Calculated properties

With HSE06 + one-dimensional multiphonon theory, we obtain for Zn on In's site next to a vacancy of In in bixbyite In2O3 (Ia-3) (on the In site with 6 O neighbours at a mean 2.18 Å and the In site with 6 O neighbours at a mean 2.19 Å, net spin 3 μB at charge +1 and 2 μB at charge 0) (remark: the same atoms are lower as another defect; the spin is unsure; the carrier changes its orbital on the way; the host also self-traps holes; from an extrapolated curve; near or past the s-wave limit, so it only shows fast capture; such values missed their lab check badly, and real capture can be far faster) a direct nonradiative multiphonon hole capture cross section at T = 300 K, initial charge state 0 of 1.3e-14 cm², a direct nonradiative multiphonon hole capture cross section at T = 150 K, initial charge state 0 of 2.1e-14 cm², a direct nonradiative multiphonon hole capture cross section at T = 450 K, initial charge state 0 of 8.9e-15 cm², a direct multiphonon hole capture coefficient at 300 K for the defect in charge state 0 of 6.6e-08 cm³/s and an activation energy of the hole capture cross section near 300 K for charge state 0 of -0.02 eV.

Calculations on the gas-phase dissociation Cu(nacnac)(C2H4)⁻ (rearranged) → Cu(C2H4) + nacnac⁻ (nacnac: N,N'-dimethyl-2,4-pentanediiminato) with ωB97M-V//ωB97X-D3(BJ) (remark: not checked against measurements; the ion is at best metastable) yield a D(0 K) of 2.22 eV.

Calculations on Cd on Si's site at the perfect 60° dislocation in Si (Fd-3m) (Burgers vector 1/2⟨110⟩, line along ⟨110⟩, glide plane (111), core structure: glide set, with a 5/7 ring and its core atoms paired along the line, one defect per 15.4 Å of line) with r²SCAN (remark: not checked against measurements) yield an ε(+1/0) − E_VBM in the bulk of 0.07 eV, an ε(0/-1) − E_VBM in the bulk of 0.30 eV and an ε(-1/-2) − E_VBM in the bulk of 0.63 eV.

With r2SCAN+rVV10, we obtain for free-standing Al2O3(001) (θ parent phase, C2/m, thickness of 6 cation layers) (2×1 slab with H2O adsorbed on both sides, 2 per 34 Å² on each, indexed to a 11.8 × 2.9 × 5.6 Å cell) (remark: this method missed its lab check) an E_ads per H2O on the clean slab (negative if exothermic) of -2.645 eV.

Calculations on CH3CH2OH(ads) → CH3CH2O(ads) + H(ads) on Ru(0001) at a Cl precoverage of 5.9 nm⁻² (lateral cell area: 1.02 nm²) with optB88-vdW//rev-vdW-DF2 (remark: the same calculation in rev-vdW-DF2 missed its lab check on clean surfaces' barriers; any barrier to entering the layer is left out) yield an E_TS − E(gas-phase reactant) of -0.10 eV.

With HSE06//r2SCAN+rVV10, we obtain for initially bare rutile GeO2(110), after replacing 8.4 O per nm² by S (A = 1.07 nm² per surface cell) (remark: a rebuilt layer, which a real surface needn't reach; sensitive to the slab's thickness) a HOMO level of the slab's upper half relative to vacuum of -7.26 eV and a LUMO level of the upper half of the slab relative to vacuum of -4.84 eV.

Calculations on tetragonal ZrO2:Ca,Nb (P42/nmc, 6.25% Ca and 12.5% Nb relative to all cations) (σ = 0, single SQS configuration, Zr26Nb4Ca2O64) with r2SCAN+rVV10 yield an effective coordination of O atoms of 3.1 and a mean bond length of oxygen atoms of 2.121 Å.

Calculations on O_i at the 90° C-core Shockley partial in the basal plane of C1 Si1 (P63mc, No. 186) (4H polytype, Burgers vector 1/3⟨1-100⟩, line along ⟨11-20⟩, glide plane (0001), core structure: glide set, with the single-period reconstruction, one defect per 12.3 Å of line) with r²SCAN yield a nearest-neighbour distance of O in the bulk, charge state 0 of 1.41 Å, a Lowdin charge of O, bulk defect in charge state 0 of -0.57 e and a ΔV_rel (bulk, q = 0) of 10.0 Å^3.

Calculations on HfAu3 (Pmmn) ((001) top surface, current in that plane and perpendicular to [100], single crystal with fully diffuse surfaces, with the a axis shorter than b) with r2SCAN + a Boltzmann size-effect model (remark: not checked against measurements; its bulk resistivity comes from a calculation that missed its lab check) yield a ρ_film (5 nm, 295 K) of 19.5 μΩ-cm, a ρ_film (10 nm, 295 K) of 16.9 μΩ-cm and a ρ_film (20 nm, 295 K) of 15.6 μΩ-cm.

Calculations on the etch step (*O)3SiF + CF3(g) → (*O)2SiF(CF3) + *O• (CF3• breaking the Si-O back bond, from the Si side) on α-cristobalite SiO2(101) with 4.9 F per nm² (1.63 nm² cell) with r2SCAN+rVV10 (remark: so low a frequency is only rough) yield a lower limit for the imaginary reaction-coordinate frequency of the activated complex of 69 cm⁻¹.

Calculations on the reaction Al-O + H2 → Al-H + H-O of one molecule with one Al-O bond in LaAlO3 glass (for a representative 1.76 Å bond between the Al under attack (bound to 4 O) and the leaving-group O (bound to 2 Al and 1 La, at 113° and 125° to the bond)) with r2SCAN+rVV10 (remark: not checked against measurements; a learned potential made the glass; other bonds change too; the search is unsure in glasses with a metal) yield an E(pre-reaction complex) − E(empty glass) − E(free molecule) of 0.95 eV.

Calculations on an O atom (bonded to 1 In and 3 Ga at 1.93 to 2.26 Å) in amorphous In-Ga oxide (In:Ga = 1:5) (defect-free, quenched sample 4) with LAK on r2SCAN geometries (remark: such values missed their lab check; a learned potential made the glass) yield an oxygen-17 quadrupolar coupling C_Q of -1.40 MHz.

Calculations on the reaction AlCl2I* → AlCl2* + I* on Al-terminated D023-ZrAl3(110) with RPBE//rev-vdW-DF2 (remark: this method puts whole depositions too far uphill) yield an energy of reaction with all species adsorbed separately of -0.24 eV.

With HSE06 on r2SCAN geometries, we obtain for an O atom (bonded to 2 In and 2 Ga; 3.97 Å from the defect) at interstitial H (charge -1; as a hydroxyl; nearest metals In at 2.4 Å, In at 2.5 Å, In at 2.5 Å, In at 2.9 Å and Ga at 3.2 Å) in In-Ga-O in the amorphous phase (In:Ga at. ratio 2:1) (remark: such values missed their lab check; a learned potential made the glass; it may ionize in a larger cell; metals trap two of the electrons, and in HSE06 such forms are almost never as stable as charge +1; includes a lasting rearrangement of the glass) an oxygen-17 quadrupolar coupling C_Q of -1.61 MHz.

Calculations on a free-standing (011) film of 8 cation layers cut from polar orthorhombic (Pca21) ZrO2 (polar axis c, 1×2 cell, with 1 × (O²⁻ added on the positive face and O²⁻ taken off on the negative face) per 76 Å² cell) with one-shot HSE06 on r2SCAN+rVV10 orbitals and geometries (remark: not checked against measurements; the bare film is only metastable) yield an energy change relative to the bare film per pair of surface charges added (negative = favorable) of -1.010 eV and an IE shift vs. bare film (from bulk E_v, avg. of both faces) of 0.20 eV.

Calculations on Na-substituted ZnTe (F-43m, 3.12% Na occupancy on the Zn site, 5.6×10²⁰ cm⁻³) (without spin-orbit coupling, r2SCAN+rVV10 cell size and shape kept as before doping, periodically spaced neutral dopants) with LAK on r2SCAN geometries (remark: not checked against measurements) yield a CBM-referenced L-valley energy of the dopant-free host of 0.255 eV and a doping shift ΔE_L − ΔE_c of the CB valley at L relative to the band edge of 0.010 eV.

Calculations on the reaction Ni(iPr-amd)2(g) + SiH4(g) → NiSi(s) + 2 CH3CH(CH3)NCHCH3(g) + 4/3 CH3CCH(g) + 2 HCN(g) + 13/3 H2(g) (iPr-amd: N,N'-diisopropylacetamidinate) with RPBE//rev-vdW-DF2 (remark: this method missed its lab check, putting depositions too far uphill) yield a ZPE-uncorrected reaction energy (electronic energies only) of 4.02 eV, a reaction free energy at 200 °C with each gas at 1 bar of -2.55 eV, a reaction free energy at 300 °C with each gas at 1 bar of -3.71 eV and a reaction free energy at 400 °C with each gas at 1 bar of -4.88 eV.

With binary-encounter-Bethe (BEB) theory on G0W0 levels//ωB97X-D3(BJ), we obtain for gaseous Te(iPr)Cl (name: chloro(isopropyl)tellurium) (remark: not checked against measurements) a total electron-impact ionization cross section at 10 eV of 0.641 Å², a total electron-impact ionization cross section at 12 eV of 1.53 Å², a total electron-impact ionization cross section at 15 eV of 3.85 Å², a total electron-impact ionization cross section at 20 eV of 8.02 Å², a total electron-impact ionization cross section at 30 eV of 13.6 Å² and a total electron-impact ionization cross section at 50 eV of 17.4 Å².

Calculations on an O atom (neighbours In at 2.06 Å (which has 5 O), In at 2.07 Å (5 O), In at 2.08 Å (6 O); 2.41 Å from the defect) at an O vacancy (charge +2; the missing O was bonded to 4 In; nearest metals In at 2.4 Å, In at 2.4 Å, In at 2.6 Å, In at 2.7 Å and Ga at 3.3 Å) in amorphous indium gallium zinc oxide with an atomic ratio of In:Ga:Zn = 3:2:1 (smeared by 1 eV, energy axis anchored to the peak position measured for ZnO) with r2SCAN with half a core hole (remark: such values missed their lab check; a learned potential made the glass; includes a lasting rearrangement of the glass) yield an O K-edge absorption threshold (taken at a cross-section of 0.25 Mb) of 531.33 eV, an absorption-weighted mean photon energy ⟨E⟩ at the O K edge from 528 to 548 eV of 538.31 eV, a photon energy of the 1st of 3 absorption maxima at the oxygen K edge of 533.4 eV, an O K-edge NEXAFS peak energy (2nd peak out of 3) of 537.0 eV and a photon energy at the 3rd of 3 O K-edge absorption maxima of 538.8 eV.

With r²SCAN, we obtain for Zn interstitial at the P-core 30° Shockley partial dislocation in Al1 P1 (F-43m, No. 216) (Burgers vector 1/6⟨112⟩, line along ⟨110⟩, glide plane (111), core structure: glide set, with its core atoms paired along the line, one defect per 15.5 Å of line) (remark: this method missed its lab check in Si) a dislocation binding energy of the defect with charge 0, positive if attractive of 3.11 eV.

With HSE06 (partly with r2SCAN force constants) + T-matrix and Boltzmann transport, we obtain for Sn on As's site in zinc-blende InAs (F-43m) (charge +1, 2 unpaired electrons, no free-carrier scattering) (remark: the same calculation in r2SCAN missed its lab check on dopants that give free carriers; the defect's scattering is probably a little low; leaves out scattering by the defect's spin or reorientation; rough, as its electronic state depends on the k-points) a 300 K lattice thermal conductivity at a defect density of 1E17 cm-3 of 27.2 W m-1 K-1, a κ_L at 300 K with 1 × 10¹⁸ defects/cm³ of 26.4 W m-1 K-1, a lattice thermal conductivity at 300 K for a defect concentration of 1 × 10¹⁹ cm⁻³ of 21.9 W m-1 K-1, a lattice thermal conductivity at 300 K for a defect concentration of 1 × 10²⁰ cm⁻³ of 12.7 W m-1 K-1 and a phonon heat conductivity for 1 × 10²¹ defects per cubic centimeter at 300 K of 5.44 W m-1 K-1.

With B2GP-PLYP-D3(BJ)//ωB97X-D3(BJ), we obtain for the gas-phase dissociative electron attachment e⁻ + MgCp(NHtBu) → MgCp + NHtBu⁻ (remark: not checked against measurements) a thermochemical reaction threshold ΔE(0 K) of 2.59 eV.

Calculations on a Zn atom (bonded to 3 O and 1 H; to 4 O without the defect; 1.70 Å from the defect) at an O vacancy holding one H (charge -1; as H on metal; the missing O was bonded to 5 Zn; nearest metals Zn at 1.8 Å, Zn at 1.9 Å, Zn at 2.1 Å, Zn at 2.2 Å and Zn at 2.3 Å) in In-Zn-O in the amorphous phase (In:Zn at. ratio 1:2) with r²SCAN (remark: not checked against measurements; a learned potential made the glass; it may ionize in a larger cell; metals trap two of the electrons, and in HSE06 such forms are almost never as stable as charge +1; without the cell's charged background, about 0.2 eV higher per unit of positive charge; with the core hole its sign may differ) yield a Zn 1s binding energy shift in the initial-state approximation, relative to the Zn mean in the pristine film of 0.45 eV and an initial-state Zn 1s core-level binding energy shift relative to the same atom in the defect-free structure of 0.33 eV.

Calculations on Cu_{Hf} in Hf1 O4 Si1 (I41/amd, No. 141) (charge +1, spin 2, about C1 symmetry, nucleus: Cu with 5 O at 1.93 to 2.06 Å, part of the defect and with the most spin) with r2SCAN on HSE06 geometries (remark: a lower, rearranged state exists) yield a Voronoi spin population of the atom of 1.024 electrons.

Calculations on Si on Al's site next to a vacancy of Al in wurtzite AlN (P63mc) (charge -1, spin 1/2, about C1 symmetry, nucleus: N with 3 Al at 1.87 to 1.88 Å, with the most spin) with r2SCAN on HSE06 geometries (remark: in a test radical the isotropic part was over 25% off the all-electron value) yield an isotropic hyperfine parameter A_iso of ¹⁴N of 50.0 MHz and a ¹⁴N dipolar HFCC A_dip (A∥ = A_iso + 2A_dip) of 35.4 MHz.

Calculations on the reaction [Mn(C6H5O7)(H2O)4]⁻ + H2O ⇌ [Mn(C6H5O7)(OH)(H2O)4]²⁻ + H⁺ in aqueous solution (ligand, in any protonation state: citrate) with ωB97M-V/C-PCM//B3LYP-D4 with no outer waters and a literature proton hydration energy (remark: the same calculation in ωB97M-V/SMD missed its lab check) yield a −log K_a at 25 °C of 16.7.

Calculations on a lone Al adatom at a step of Ta(110) whose edge runs along a close-packed row with r2SCAN+rVV10 (remark: the program warned about an electronic state; the slab's magnetism may be an artefact) yield an energy change on moving from the terrace to the foot of the step of -0.908 eV.

Calculations on Mg_2 cluster on β-Si3N4(10-10) with 4.5 NH2 and 4.5 NH groups per nm² (lowest-energy structure found, unreacted with the surface) with rev-vdW-DF2 (remark: the same calculation in r2SCAN+rVV10 missed its lab check) yield an energy gain per atom on clustering of isolated adatoms (positive if clustering is favourable) of 0.09 eV, an energy required to detach a single atom from the cluster onto the bare surface as an isolated adatom of 0.18 eV, an E_form per atom (vs. bulk metal) of 1.02 eV and a cohesive energy per atom of the adsorbed cluster, including its bonding to the surface, vs. free atoms (positive = bound) of 0.35 eV.

Calculations on an O atom (bonded to 1 In and 2 Ga; 3.36 Å from the defect) at an O vacancy holding two H (charge +2; as one H on metal and a hydroxyl; the missing O was bonded to 3 In and 1 Zn; nearest metals In at 2.1 Å, In at 2.1 Å, Zn at 2.5 Å, In at 2.6 Å and Zn at 3.2 Å) in amorphous indium gallium zinc oxide with an atomic ratio of In:Ga:Zn = 2:1:3 with r²SCAN (remark: such values missed their lab check; a learned potential made the glass) yield an oxygen-17 quadrupolar coupling C_Q of 4.80 MHz and a quadrupole asymmetry parameter η of 0.30.

With PBEsol, we obtain for (Zn, Hf) co-doped layered hexagonal AlN with 8.33% Zn and 8.33% Hf on the cation sites, layers held flat (epitaxial constraint: wurtzite-phase (0001), biaxial strain +2%, single quasirandom configuration, Al40Zn4Hf4N48) (remark: not checked against measurements) an a-axis lattice constant of 3.232 Å and a c-axis lattice constant of 4.414 Å.

Calculations on the reaction 1/2 O2(g) → O(surface) on Rh(111) + 8.0 O/nm² (adsorbed on the bare surface) (A = 0.75 nm² per surface cell) with rev-vdW-DF2//r2SCAN+rVV10 (remark: r2SCAN+rVV10 missed its lab check; r2SCAN+rVV10's magnetism here may be an artefact) yield an avg. reaction energy, zero to current coverage of -1.89 eV and a mean reaction energy between 5.4 nm⁻² and this coverage of -1.53 eV.

Calculations on a Mo atom (bonded to 1 O at 2.38 Å, 1 B at 2.44 Å and 9 Mo at 2.61 to 3.19 Å; bonded to the added B; in the electrode's outer plane) at interstitial B (1.7 Å into the amorphous SiO2 from the electrode's outer plane) in a stack of amorphous SiO2 layer between (110)-oriented molybdenum electrodes with an additional 1.8 oxygen atoms per square nanometre with r2SCAN ΔSCF (remark: atoms' shifts narrowly missed their lab check; one small model of the interface; the stack has a lower, rebuilt form; includes a wider rearrangement of the stack) yield a Mo 3d5/2 CEBE (zero at E_F, scale calibrated to one measured line) of 227.98 eV and an E_B(Mo 3d) − mean E_B(Mo 3d, defect-free electrode interior) of -0.09 eV.